Computed values

(CF3)2CFC(O)CF2⁻ formation by electron attachment to gas-phase C5F10O with loss of a neutral fluorine atom (parent molecule: perfluoro(3-methyl-2-butanone)) was studied in ωB97M-V//ωB97X-D3(BJ) (remark: not checked against measurements), where its thermochemical threshold energy at 0 K equals 2.19 eV.